1. Fe₅Pt₅Pd₂, (100)-cut slab, approximately 12 Å thick, indexed in the unit cell of the ordered structure: PBEsol magnetization M 1.4 μB per atom
2. NbPd9Ag2 (P4/mmm): HSE06 density of states N(E) averaged over approximately EF ± 0.4 eV 0.495 states/eV per atom
3. La₆SbBi₅(010) slab (C2/m, no. 12), 20.8 Å thin film: rev-vdW-DF2 (remark: doubtful: it includes the strain energy of another functional's geometry) surface energy γ 1.0 J/m²
4. WMoRu₄Ir₂ (Amm2, no. 38), neutral ruthenium vacancy (site 2 of 3), 32-atom host supercell, chemical potentials taken from the elemental phases: r2SCAN+rVV10+SOC (remark: doubtful: it includes the strain energy of another functional's geometry) ΔEf 3.0 eV
5. WCr (P4/nmm), (001) surface, 6.0 Å film: PBEsol+DMFT maximum long-time d-shell magnetic moment in the paramagnetic phase 0.186 Bohr magnetons, maximum instantaneous local moment of a d shell 1.874 Bohr magnetons, quasiparticle mass enhancement 1.106
6. TiMo₇ (P4/mmm, no. 123), neutral titanium-on-molybdenum antisite defect (site 4 of 4), supercell of 32 atoms, under molybdenum-rich conditions: SevenNet-l3i5 (machine-learned potential) ΔEf 0.2 eV
7. Co₄Ni₅(100) slab (I4/mmm, no. 139), 3.7 Å thin film: SOGGA magnetization M 1.2 μB per atom
8. hexagonal-diamond Ge (P63/mmc), Ru substituting for Ge, 1 in 48: PET-MAD-S 1.6 (machine-learned potential) substitution energy 1.5 eV
9. CaIrGa₃ (I4mm, no. 107): PBEsol lowest zone-center optical phonon frequency (negative if imaginary) 79.01 cm-1
10. K2TiSnO6 (P4mm), Mn substituting for Ti, 1 in 4: r2SCAN+rVV10 maximum atom-resolved spin moment 0.774 Bohr magnetons
11. Pb5CdSe3Te3 (P1), Sb substituting for Te (next to 1 Cd and 5 Pb), 1 in 6: LDA theoretical widest DOS gap near the Fermi level EF 0.383 eV, theoretical highest occupied to lowest unoccupied eigenvalue gap 0.000 eV
12. SrPdP(112̄0) slab (P6̄m2, no. 187), 6.1 Å thin film: LDA WF 3.6 eV